Calculated properties

NiAl (#221), in compression along [100], other stresses relaxed by RPBE (remark: past the first instability in r2SCAN) -> compressive Cauchy stress at a compressive strain of 24% 113.7 GPa, compressive Cauchy stress at a compressive strain of 26% 138.3 GPa, compressive Cauchy stress at a compressive strain of 28% 163.0 GPa, compressive Cauchy stress at a compressive strain of 30% 189.1 GPa
TiSi2 (#70), C54 structure, axes b < a < c, in compression along [001], other stresses relaxed by RPBE -> compressive Cauchy stress at a compressive strain of 0.8% 3.12 GPa, compressive Cauchy stress at a compressive strain of 2% 8.06 GPa, compressive Cauchy stress at a compressive strain of 4% 16.9 GPa, compressive Cauchy stress at a compressive strain of 6% 26.5 GPa, compressive Cauchy stress at a compressive strain of 8% 36.7 GPa, compressive Cauchy stress at a compressive strain of 10% 47.7 GPa
SiC (P63mc), 4H polytype, in compression along [0001], other stresses relaxed by r2SCAN (remark: past the first instability in r2SCAN) -> compressive Cauchy stress at a compressive strain of 24% 101.4 GPa, compressive Cauchy stress at a compressive strain of 26% 102.3 GPa, compressive Cauchy stress at a compressive strain of 28% 101.7 GPa, compressive Cauchy stress at a compressive strain of 30% 100.5 GPa
Si3N4 (P63/m), β-Si3N4-type structure, in compression along [2-1-10], other stresses relaxed by r2SCAN -> compressive Cauchy stress at a compressive strain of 0.8% 2.75 GPa, compressive Cauchy stress at a compressive strain of 2% 6.77 GPa, compressive Cauchy stress at a compressive strain of 4% 13.3 GPa, compressive Cauchy stress at a compressive strain of 6% 19.3 GPa, compressive Cauchy stress at a compressive strain of 8% 25.0 GPa, compressive Cauchy stress at a compressive strain of 10% 30.1 GPa
C (#227), in compression along [100], other stresses relaxed by r2SCAN -> compressive Cauchy stress at a compressive strain of 12% 136.8 GPa, compressive Cauchy stress at a compressive strain of 14% 159.2 GPa, compressive Cauchy stress at a compressive strain of 16% 179.4 GPa, compressive Cauchy stress at a compressive strain of 18% 195.7 GPa, compressive Cauchy stress at a compressive strain of 20% 209.3 GPa, compressive Cauchy stress at a compressive strain of 22% 220.3 GPa
RuAl (Pm-3m), in compression along [111], other stresses relaxed by RPBE (remark: past the first instability in r2SCAN) -> compressive Cauchy stress at a compressive strain of 24% 213.7 GPa, compressive Cauchy stress at a compressive strain of 26% 256.1 GPa, compressive Cauchy stress at a compressive strain of 28% 308.1 GPa, compressive Cauchy stress at a compressive strain of 30% 371.5 GPa
Al (#225), in compression along [111], other stresses relaxed by PBEsol (remark: past the first instability in r2SCAN) -> compressive Cauchy stress at a compressive strain of 14% 14.8 GPa, compressive Cauchy stress at a compressive strain of 15% 14.8 GPa, compressive Cauchy stress at a compressive strain of 16% 14.2 GPa